{"compound": "O vacancy near the SiO₂/Si₀.₇₅Ge₀.₂₅(110) interface, with Si₀.₇₅Ge₀.₂₅ strained to Si", "system": "2-coordinated site (all Si) in amorphous SiO₂, 5.5 Å away from interface 2", "method": "HISS", "remark": "one site in one model; one charge is only metastable; the same calculation in HSE06 missed its lab check", "+1/0 CTL relative to the Si₀.₇₅Ge₀.₂₅ VBM [eV]": -1.41}
{"compound": "In on Si's site near the interface of HfO2/SiO2 on Si0.75Ge0.25(001) strained to Si", "system": "3.0 Å into the Si0.75Ge0.25 from interface 1, the upper (001) face of Si0.75Ge0.25 against SiO2", "method": "HSE06", "remark": "one site in one model; this method missed its lab check", "0/-1 CTL relative to the Si₀.₇₅Ge₀.₂₅ VBM [eV]": 0.13}
{"compound": "V_Ge near the interface of Si₀.₇₅Ge₀.₂₅ grown pseudomorphically on Si(001)", "system": "d = 0.7 Å from interface 1 into Si₀.₇₅Ge₀.₂₅, NN: 4 Si", "method": "HISS", "remark": "one site in one model; one charge is only metastable; a nearby site is lower; a lower state of another sort isn't counted; the same calculation in HSE06 missed its lab check", "+2/+1 CTL relative to the Si₀.₇₅Ge₀.₂₅ VBM [eV]": -0.08}